First-principles data

crystal & space group & system & theory & remark & result \\
\hline
ScAgZnAl & F4̄3m & - & r2SCAN+SOC & - & theoretical band gap E_g 0.0 eV \\
RbLiZnSe2 & I-4m2 & neutral Zn vacancy, 25-atom cell & DFT (LDA) & doubtful: the moment doesn't fit the electron count, so bands are partly filled on this k-mesh & net spin magnetic moment per cell 1.178 μB; maximum site-projected spin moment 0.065 μB \\
GaAlS₃ & R32 & - & HSE12 & - & theoretical max. energy gap near E_F 2.669 eV; theoretical HOMO-LUMO gap 2.669 eV \\
Sc₅Ge₃ & P6₃/mcm & Ti_Sc (8-fold site), substituted fraction x = 1/20 & MACE-MPA-0 (machine-learned potential) & - & ΔE_sub 0.3 eV \\
LaRuSn & - & (001) thin film, film thickness ~10 Å, plane indexed on the ordered lattice, Y replacing the outermost La atoms & SG4 & - & work function 3.2 eV \\
GaAl₂As₃ & Pmn2₁ & - & optB88-vdW & doubtful: it includes the strain energy of another functional's geometry & ΔH_f -0.5 eV atom⁻¹ \\
SnGe₃Si₁₀ & R3m & In_Ge (site 2 of 3), substituted fraction x = 1/9 & DFT-HSE06 & doubtful: it includes the strain energy of another functional's geometry & ΔE_sub 1.0 eV \\
Pt5Al & P-62m & (10-10) surface, 12.4 Å film & DFT-r2SCAN & - & surface energy 2.0 J/m2 \\
Na₅BrI₄ & I4/mmm & S_I (site 2 of 2), substituted fraction x = 1/12 & DFT-HSE06 & - & ΔE_sub 2.4 eV \\
La₃Pt₂NiSn₃ & - & (101̄0) thin film, film thickness ~13 Å, plane indexed on the ordered lattice, Y replacing the outermost La atoms & SOGGA & - & theoretical band gap E_g 0.0 eV \\
In5Se & Cm & (010) surface, 5.8 Å film & DFT (LDA) & doubtful & electronic density of states near the Fermi level (within about 0.2 eV) 0.352 states/eV per atom \\
ScAlN₂ & C2/m & P_N (site 1 of 4), substituted fraction x = 1/16 & DFT-r2SCAN & - & ΔE_sub 4.3 eV \\
4H-Ag & P6₃/mmc & Ru_Ag (site 1 of 2), substituted fraction x = 1/36 & DFT-r2SCAN & - & electronic density of states near the Fermi level (within about 0.4 eV) 0.311 states/eV per atom; electron spin polarization in an energy window around E_F -10.22 % \\
Ca3Zn2Ga9 & C2/m & Hg substituting for Ga (12-fold site), 1 in 18 & DFT-r2SCAN & - & electronic density of states near the Fermi level (within about 0.4 eV) 0.307 states/eV per atom \\
Ba5Sr2Ca5 & C2/m & Sc substituting for Sr, 1 in 6 & DFT-r2SCAN & - & a 14.10 angstrom; cell parameter along the b axis 6.670 angstrom; cell parameter along the c axis 13.98 angstrom; ⟨d_NN⟩ (dopant site, 14-fold coordination) 4.208 angstrom; volume change per atom -2.828 % \\
Zr4NiCu & I422 & (100) surface, 9.8 Å film & DFT-r2SCAN & - & surface energy 1.9 J/m2 \\
MoIr₂Co & Cmcm & neutral Ir_Mo, cell size N_atoms = 32 & DFT-r2SCAN & - & average outward breathing displacement of the defect's nearest neighbours -0.004 angstrom; largest atomic shift in the host crystal 0.035 angstrom \\
IrBiSe & P213 & - & rSCAN & - & theoretical band gap E_g 0.8 eV \\
CdZnS₂ & P4̄m2 & - & DFT-HSE06 & - & theoretical band gap E_g 2.5 eV \\
ZnCd₅S₅Se & P2 & - & r2SCAN+D3(BJ)-ATM & - & hole effective mass (harmonic mean over directions) 0.370 m0; enthalpy of mixing ΔH_mix from the C222 end members Zn₆S₅Se and Cd₆S₅Se 5.068 meV per atom \\
TiRh₃ & Pm3̄m & Sc_Ti, substituted fraction x = 1/8 & PET-OMat-S (machine-learned potential) & - & ΔE_sub 0.1 eV \\
Cu2HgSiS4 & Pmn21 & Se substituting for Hg, 1 in 4 & DFT-PBEsol & - & ΔE_sub 1.9 eV \\
Ag₂AuGaF₆ & C2/m & (010) facet, 4.3 Å thin film & DFT-r2SCAN & - & surface energy 0.4 J/m2 \\
AuCrTe2 & R-3m & - & DFT-PBEsol & - & aggregate compressional wave velocity V_P 3.002 km s⁻¹; v_t (polycrystal) 1.375 km s⁻¹; Debye characteristic temperature from elastic data 154.1 K \\
SrLaAgSTe2 & Cmcm & Sb substituting for Te, 1 in 12 & mBEEF & doubtful & theoretical max. energy gap near E_F 0.913 eV \\
Nb₂C & P3̄m1 & Bi_Nb, substituted fraction x = 1/18 & MS-PBEl & - & electronic density of states near the Fermi level (within about 0.4 eV) 0.396 states/eV per atom \\
VCoSi & R3̄m & (112̄0) facet, 3.7 Å thin film & r2SCAN+rVV10 & doubtful: the cells may be in different spin or electronic states, so their differences needn't come from the stated change & work function 4.1 eV \\
VNi & P4/nmm & Co_Ni, substituted fraction x = 1/16 & SevenNet-l3i5 (machine-learned potential) & - & ΔE_sub 0.0 eV \\
Hf₅Se₆Te₄ & Cm & two-dimensional (2D) nanosheet, layer number N = 1 & HSE06+D3(BJ) & - & theoretical minimum direct band gap 0.532 eV \\
Hf6CoPd2 & Amm2 & - & DFT-PBEsol & - & incompressibility 137 GPa \\
majindeite (Mg₂Mo₃O₈) & - & - & DD-RSH-CAM+SOC & doubtful: this method may have relaxed the cell to another structure than the given one & theoretical max. energy gap near E_F 2.299 eV; theoretical HOMO-LUMO gap 2.299 eV \\
ZrS & P4/nmm & Pd_Zr, substituted fraction x = 1/16 & r2SCAN+SOC & doubtful: the cells may differ in a second way, such as a distortion that only some of them made, so their differences needn't come from the stated change & electronic density of states near the Fermi level (within about 0.4 eV) 0.480 states/eV per atom \\